Simulation summary

At the optB86b-vdW level, joséite-B (Bi4Te2S) shows a formation energy of -0.21 eV/atom.

At the r2SCAN level, Sc2BiAs [P63/mmc] shows a density of 6.54 g/cm³, an energy above competing phases of 12 meV/atom, a cohesive energy of 4.51 eV/atom and a states at Fermi level of 0.23 per eV per atom.